Formula; Space group; Theory; Result
RbBe₂(BO₃)F₂; R32; DFT (r2SCAN); "mean Bader basin volume (Rb) 26.2 Å³; mean Bader basin volume (Be) 1.3 Å³; mean Bader basin volume (B) 1.7 Å³; mean Bader basin volume (O) 15.3 Å³; mean Bader basin volume (F) 17.1 Å³"
strontium indium plutonium chloride (SrInPuCl₆); P3̄1c; r²SCAN+U; "other spins edge below the valence band top 0.31 eV; other spins edge above the conduction band bottom 1.64 eV"
(H₃O)₂SiF₆·2H₂O; P2₁/c; r²SCAN+rVV10; "electron density of states mass 0.55 m_e; effective density of conduction states at 300 K 1e+19 per cm³; distance to the next conduction band 1.43 eV; hole mass 6.2 m_e; hole density of states mass 8.4 m_e; effective density of valence states at 300 K 6.1e+20 per cm³"
zinc chromium rhodium oxide (ZnCrRhO₄); Imma; r²SCAN+U; "electron mass (along a) 0.64 m_e; electron mass (along c) 0.66 m_e; electron mass (along b) 0.82 m_e"
CsBiSiS₄; P2₁/c; r²SCAN+rVV10; "elastic constant (C44) 12.2 GPa; elastic constant (C55) 19.1 GPa; elastic constant (C66) 10.2 GPa; elastic constant (C15) 0.6 GPa; elastic constant (C25) -2.1 GPa; elastic constant (C35) -12.3 GPa"
calcium magnesium tantalum nitride (CaMg₃Ta₂N₆); C2/m; DFT (r2SCAN); "energy above hull 81 meV/atom; cohesive energy 5.60 eV/atom; density 6.86 g/cm³; formation energy with spin-orbit coupling -1.278 eV/atom"
Mn-Au-In compound Mn₂Au₈In; C2/m; DFT (r2SCAN); states at the Fermi level 0.27 per eV per atom
Cu3Au-type Pd₃Sn; -; DFT (r2SCAN); "colour CIELAB (L*) 86; colour CIELAB (a*) 0.00; colour CIELAB (b*) 4; colour CIELAB (C*) 4"